Calculated properties

Task: estimate the B3LYP-D4/C-PCM with no outer waters result for the aqueous species Bi(C₃H₄N₂)(OH)(H₂O)₄²⁺ (pentagonal pyramidal, singlet, ligand bound by 1 ring N, protonated at ring N; ligand, in any protonation state: pyrazole).
Answer: bond distance from Bi to the endocyclic N atom of the ligand 2.412 Å, d(Bi–OH) 2.116 Å, shortest Bi–O(aqua) bond length 2.518 Å and longest Bi–water bond distance 2.589 Å